Crystal & Case & Method & Remark & Result \\
\hline
amorphous InGaZnO4 of low density (5.24 g/cm³) & In atom (neighbours O at 2.10, 2.14, 2.15 and 2.24 Å; nearest metal Zn at 3.09 Å; 2.32 Å from the defect) with the most spin in its sphere at an O vacancy (charge +1; the missing O was bonded to 1 In, 1 Ga and 1 Zn; nearest metals In at 2.3 Å, Zn at 2.6 Å, Zn at 2.8 Å, Ga at 2.9 Å and In at 3.1 Å) & r²SCAN & not checked against measurements; a learned potential made the glass; it may ionize in a larger cell; this method's Ga and In couplings were 30 to 70% too small in two measured radicals; the isotropic part lacks core polarization; this form is never the stable one in HSE06 & isotropic part of the ¹¹⁵In hyperfine tensor 5277 MHz; smallest-magnitude principal value of the ¹¹⁵In hyperfine tensor 5211 MHz; second-strongest principal hyperfine coupling to the indium-115 nucleus 5216 MHz; largest-magnitude eigenvalue of the In-115 hyperfine matrix 5404 MHz \\
substrate-free film of 5 cation layers cut parallel to (100) from crystalline GeO$_2$ of the α-PbO$_2$ structure type (Pbcn) & indices defined for lattice constants 4.3, 5.3, 4.8 Å, nothing adsorbed & r2SCAN+rVV10 & not checked against measurements & mean bond distance from surface O to its 2 nearest-neighbor cations 1.79 Å; average Bader charge of surface O_2c -1.16 e; mean bond distance from surface O to its 3 nearest-neighbor cations 1.89 Å; average Bader charge of surface O_3c -1.29 e \\